Compound, Symmetry, Theory, Remark, Highest-frequency Γ mode without LO–TO splitting [1/cm]
magnesium lead sulfide (MgPb6S7), No. 12, MACE-MPA-0 (machine-learned potential), without LO-TO splitting, 244
calcium bismuth arsenide (Ca2BiAs), No. 123, DFT (PBEsol), without LO-TO splitting, 180
scandium hafnium nitride (Sc4HfN4), No. 166, r2SCAN meta-GGA, without LO-TO splitting, 577
zirconium sulfide (Zr3S), No. 63, DFT (PBEsol), without LO-TO splitting, 304
FePd6Zn5 intermetallic, No. 12, DFT (PBEsol), without LO-TO splitting, 231
IrRh2In4 intermetallic, No. 166, MACE-MPA-0 (machine-learned potential), without LO-TO splitting, 178
ZrP2O6F2, P-3m1, SevenNet-0+D3(BJ) (machine-learned potential), without LO-TO splitting, 1086
HgGa2Po4, I-42m, PET-MAD-S 1.6 (machine-learned potential), without LO-TO splitting, 198